Simulation summary

Compound, Space group, Method, Result
NaLi(BF4)2, "Ima2, No. 46", r²SCAN0, theoretical band gap 12.0 eV
Na2IrH7, "Cmcm, No. 63", DFT-r2SCAN, magnetic moment 0.0 μB/atom